| Compound | System | Method | R(C-H) in the transition-state geometry, new bond [Å] | d(In–C) at the TS (bond cleaved) [Å] | d(Sb–H) at the TS (bond cleaved) [Å] | Lower bound on the imaginary frequency of the transition state [cm-1] |
|---|---|---|---|---|---|---|
| otherwise clean InSb(110) | reaction CH3* + H* → CH4(g) (recombinative desorption) at two top atoms that face each other across a trough (In-CH3 and Sb-H), 1.80 nm² cell | r2SCAN+rVV10 | 1.66 | 2.39 | 1.91 | 1054 |